Computed values

Calculations on the neutral Ni vacancy in BaNiSe<sub>2</sub> [R-3m] (supercell of 32 atoms) with PBEsol (remark: doubtful: the moment doesn't fit the electron count, so bands are partly filled on this k-mesh) yield a net spin moment of the cell of 2.813 μB and a largest spin moment on one atom of 1.094 μB.
Calculations on a Nb substitutional on Hf (site 1 of 2) in Hf<sub>2</sub>ZrSnO<sub>8</sub> [Pmmm] (1/4 substitution) with PBEsol (remark: doubtful: the moment doesn't fit the electron count, so bands are partly filled on this k-mesh) yield a net spin moment of the cell of 0.676 μB and a largest spin moment on one atom of 0.430 μB.
Calculations on V substituting for Zn in Cd2ZnSeTe2 [Imm2] (1 in 5) with PBE yield a net spin moment of the cell of 2.998 μB and a largest spin moment on one atom of 2.765 μB.
With PBE, we obtain for a neutral Ti vacancy (site 1 of 2) in KLaTi2O6 [Cm] (30-atom cell) a net spin moment of the cell of 4 μB and a largest spin moment on one atom of 0.610 μB.
Calculations on the neutral As vacancy in InGaPAs [Pmm2] (supercell of 32 atoms) with PBEsol (remark: doubtful: the moment doesn't fit the electron count, so bands are partly filled on this k-mesh) yield a net spin moment of the cell of 0.775 μB and a largest spin moment on one atom of 0.046 μB.
Calculations on the neutral F vacancy (next to 6 Cs) in Cs<sub>3</sub>RbF<sub>4</sub> [Pm-3m] (supercell of 32 atoms) with r2SCAN+D3(BJ) yield a net spin moment of the cell of 1 μB and a largest spin moment on one atom of 0.023 μB.
With PBEsol, we obtain for the neutral Al vacancy in CuPt-ordered GaAlAs<sub>2</sub> (supercell of 28 atoms) (remark: doubtful: the moment doesn't fit the electron count, so bands are partly filled on this k-mesh) a net spin moment of the cell of 0.628 μB and a largest spin moment on one atom of 0.042 μB.
Calculations on a C substitutional on N (next to 2 Al and 2 Ga) in GaAl<sub>4</sub>N<sub>5</sub> [Imm2] (20% C substitution) with r²SCAN (remark: doubtful: the moment doesn't fit the electron count, so bands are partly filled on this k-mesh) yield a net spin moment of the cell of 0.558 μB and a largest spin moment on one atom of 0.118 μB.
Calculations on a neutral K vacancy in K2TaNbO6 [P4/mmm] (30-atom cell) with PBEsol (remark: doubtful) yield a net spin moment of the cell of 0.365 μB and a largest spin moment on one atom of 0.025 μB.
Calculations on a neutral F vacancy (site 1 of 3) in InBF4 [Pnma] (24-atom cell) with revPBE yield a net spin moment of the cell of 1 μB and a largest spin moment on one atom of 0.103 μB.
With PW91, we obtain for Pb substituting for Ga (site 3 of 4) in Ga6P5As [R3] (1 in 12) (remark: doubtful) a net spin moment of the cell of 0.183 μB and a largest spin moment on one atom of 0.035 μB.
With PBE, we obtain for a Se substitutional on I in CaH<sub>12</sub>O<sub>6</sub>I<sub>2</sub> [P321] (1/4 substitution) a net spin moment of the cell of 1 μB and a largest spin moment on one atom of 0.318 μB.
With PBE, we obtain for neutral antisite Zn on the vanadium sublattice in ZnV<sub>2</sub>O<sub>6</sub> [C2] (supercell of 36 atoms) (remark: doubtful) a net spin moment of the cell of 1 μB.
With PBEsol, we obtain for the neutral Ga vacancy in ScGaAlN<sub>3</sub> [P3m1] (supercell of 24 atoms) (remark: doubtful: the moment doesn't fit the electron count, so bands are partly filled on this k-mesh) a net spin moment of the cell of 1.754 μB and a largest spin moment on one atom of 0.220 μB.
Calculations on neutral antisite Ga on the Zn sublattice in spinel ZnGa<sub>2</sub>O<sub>4</sub> [Fd-3m] (supercell of 28 atoms) with SCAN (remark: doubtful) yield a net spin moment of the cell of 0.222 μB and a largest spin moment on one atom of 0.048 μB.
With PBE+D3(BJ), we obtain for a Cd substitutional on Bi in demicheleite-(Br) (BiSBr) [Pnma] (1/8 substitution) a net spin moment of the cell of 0.994 μB and a largest spin moment on one atom of 0.353 μB.
Calculations on the neutral H vacancy in Sr<sub>2</sub>H<sub>2</sub>ClBr [P4mm] (supercell of 24 atoms) with PBE yield a net spin moment of the cell of 1 μB and a largest spin moment on one atom of 0.309 μB.
With HSEsol, we obtain for an As substitutional on O (site 2 of 2) in Al<sub>2</sub>CO [Ima2] (1/8 substitution) (remark: doubtful) a net spin moment of the cell of 0.002 μB and a largest spin moment on one atom of 0.000 μB.
Calculations on a Pb substitutional on In in InGaSe<sub>2</sub> [P-6m2] (12.5% Pb substitution) with PBE+D3(BJ) (remark: doubtful: the moment doesn't fit the electron count, so bands are partly filled on this k-mesh) yield a net spin moment of the cell of 0.666 μB and a largest spin moment on one atom of 0.070 μB.
With r²SCAN, we obtain for a F substitutional on O in pyrite-type HAlO<sub>2</sub> (1/16 substitution) a net spin moment of the cell of 1 μB and a largest spin moment on one atom of 0.119 μB.
Calculations on the neutral O vacancy (next to 1 Mg and 1 Nb) in 1:2 ordered perovskite Ba<sub>3</sub>MgNb<sub>2</sub>O<sub>9</sub> (supercell of 30 atoms) with r²SCAN (remark: doubtful: the moment doesn't fit the electron count, so bands are partly filled on this k-mesh) yield a net spin moment of the cell of 1.489 μB and a largest spin moment on one atom of 0.464 μB.
Calculations on the neutral Al vacancy (site 1 of 2) in rhombohedral Al<sub>4</sub>C<sub>3</sub> (supercell of 28 atoms) with revPBE (remark: doubtful) yield a net spin moment of the cell of 0.998 μB.
Calculations on a neutral N vacancy (site 3 of 4) in InGaAl2N4 [Pm] (32-atom cell) with MS2 yield a net spin moment of the cell of 0.993 μB and a largest spin moment on one atom of 0.141 μB.
Calculations on a Si substitutional on N in Ca<sub>2</sub>NH [P-3m1] (1/9 substitution) with PBE yield a net spin moment of the cell of 1 μB and a largest spin moment on one atom of 0.282 μB.